We ran DFT-r2SCAN on U$_4$ReOsAl$_6$ (space group No. 164) (+3% uniaxial strain along [0001]) and found that its net magnetization is 0.90 μ_B/atom.